Relaxed structures from a DFT study of the gas-phase protolysis Ta(CH3)3Cl2 + CH3C(O)OH → Ta(CH3C(O)O)(CH3)2Cl2 + CH4

They can include metastable forms and fragments. Learned potentials proposed many of the starting structures.

A free molecule (4 C, 2 Cl, 9 H, 2 O and 1 Ta atoms, singlet), relaxed in ωB97X-D3(BJ):
18
pbc="F F F"
Ta -0.554 -0.222 -0.433
C -1.411 -1.648 0.878
H -2.269 -2.05 0.303
H -1.782 -1.193 1.807
H -0.719 -2.467 1.114
C -1.759 -0.186 -2.208
H -1.687 -1.113 -2.797
H -2.815 0.022 -1.978
H -1.389 0.646 -2.837
C 2.752 1.54 1.244
H 2.537 2.619 1.225
H 3.048 1.227 2.252
H 3.566 1.351 0.528
C 1.534 0.794 0.804
O 1.045 1.047 -0.385
O 0.94 -0.056 1.484
Cl 0.822 -1.812 -1.418
Cl -1.861 1.501 0.417

The reactants' complex (5 C, 2 Cl, 13 H, 2 O and 1 Ta atoms, singlet), relaxed in ωB97X-D3(BJ):
23
pbc="F F F"
Ta -0.83 -0.632 -0.69
C -2.596 -0.863 -1.894
H -3.49 -0.652 -1.282
H -2.585 -0.123 -2.713
H -2.695 -1.869 -2.329
C -1.291 -1.159 1.355
H -2.27 -1.67 1.264
H -0.573 -1.861 1.802
H -1.413 -0.292 2.021
C 0.787 0.127 -1.916
H 0.401 -0.015 -2.945
H 1.72 -0.445 -1.817
H 1 1.197 -1.775
Cl -1.666 1.596 -0.359
Cl -0.153 -2.795 -1.119
C 2.801 1 1.984
H 3.148 -0.034 2.096
H 2.698 1.485 2.965
H 3.536 1.577 1.402
C 1.488 1.024 1.259
O 0.999 0.034 0.732
O 0.917 2.217 1.228
H 0.066 2.152 0.732

The reactants' complex (5 C, 2 Cl, 13 H, 2 O and 1 Ta atoms, singlet), relaxed in ωB97X-D3(BJ):
23
pbc="F F F"
Ta -0.817 -0.641 -0.702
C 0.772 0.153 -1.941
H 1.711 -0.412 -1.862
H 0.371 0.02 -2.966
H 0.978 1.223 -1.79
C -2.583 -0.915 -1.897
H -3.48 -0.728 -1.28
H -2.596 -0.174 -2.715
H -2.658 -1.922 -2.332
C -1.262 -1.148 1.353
H -2.244 -1.655 1.273
H -0.542 -1.852 1.794
H -1.374 -0.279 2.017
Cl -1.685 1.575 -0.374
Cl -0.097 -2.793 -1.115
C 2.785 1.022 2.002
H 2.647 1.435 3.011
H 3.496 1.673 1.471
H 3.181 0.002 2.052
C 1.478 1.031 1.265
O 1.023 0.045 0.704
O 0.871 2.206 1.269
H 0.026 2.135 0.763
